Computed values

At the rev-vdW-DF2 level, solid Ga(C5H7O3)3 (C5H7O3 has SMILES COC(=O)C=C(C)[O-]) (molecular solid, P-1, 2 f.u. per primitive cell, assumed isostructural with the aluminum analogue) shows a lowest Γ-point optical phonon wavenumber of 27 cm⁻¹.
At the rev-vdW-DF2 level, solid Cu(C5H2F7N2)2 (C5H2F7N2 has SMILES N=C(C(F)=C([NH-])C(F)(F)F)C(F)(F)F) (crystal of discrete molecules packed in P-1, 4 f.u. in the primitive cell) shows a lowest Γ-point optical phonon wavenumber of 18 cm⁻¹.